DFT results

* Ca2AgMg (Amm2): DFT (PBEsol) lowest optical phonon at the zone centre (negative if imaginary) 85.25 cm⁻¹
* NNbO₂Sr (I4cm), ε_[110] = +0.5%, uniaxial: DFT (PBEsol) lowest optical phonon at the zone centre (negative if imaginary) 89.45 cm⁻¹